Cd3Mn2S5 [I-4m2] | r2SCAN | volume 23.7 Å³ per atom
AlKSi [P-3m1] | r2SCAN | volume 31.6 Å³ per atom
Zn2LiBO4 [I-4] | r2SCAN | volume 9.3 Å³ per atom
Fe5Mn2O12 [P1] | r2SCAN+U | volume 9.9 Å³ per atom